LDA run on Mg4Ir2GeSi in P-6m2, As_Ge, 1/4 substitution (remark: doubtful: it includes the strain energy of another functional's geometry) finished: substitutional energy = 0.1 eV
r2SCAN run on KAg2 in P63/mmc, Hf substituting for K, 1 in 12 (remark: doubtful) finished: substitutional energy = 2.0 eV
r2SCAN run on Ga5AlPSb5 in P1, Sn substituting for Sb (site 5 of 5), 1 in 10 finished: substitutional energy = 1.0 eV
r2SCAN run on Sc8C3Se3O in R-3m, P substituting for C, 1 in 6 finished: substitutional energy = -0.8 eV
r2SCAN run on CsYZnSe3 in Cmcm, Sb_Se (4-fold site), 1/18 substitution finished: substitutional energy = 3.2 eV
r2SCAN run on anatase TiO2 in I41/amd, La substituting for Ti, 1 in 10 (remark: doubtful) finished: substitutional energy = 3.7 eV
r2SCAN run on A15 Ti3Au, Pd_Ti, 1/24 substitution finished: substitutional energy = -0.4 eV
PBEsol run on Mg4Co in I4/m, Li substituting for Mg, 1 in 20 finished: substitutional energy = 0.2 eV